Q: What does r2SCAN+U give for Mn2Ca3O8 (space group R-3m, No. 166)?
A: The conduction-band density-of-states effective mass is 7.4 m₀, the effective DOS N_c (T = 300 K) is 5.1e+20 cm^-3, the energy separation to the next conduction band of the same spin is 0.01 eV, the effective mass of holes is 4.9 m₀, the valence-band density-of-states effective mass is 7.7 m₀ and the hole effective density of states (Nv) at room temperature is 5.3e+20 cm^-3.

Task: estimate the r2SCAN+rVV10 result for C18H12O14Yb2 (space group P-1).
Answer: conduction-band density-of-states effective mass 29 m₀, effective DOS N_c (T = 300 K) 3.8e+21 cm^-3, energy separation to the next conduction band of the same spin 2.53 eV, effective mass of holes 26 m₀, valence-band density-of-states effective mass 15 m₀ and hole effective density of states (Nv) at room temperature 1.4e+21 cm^-3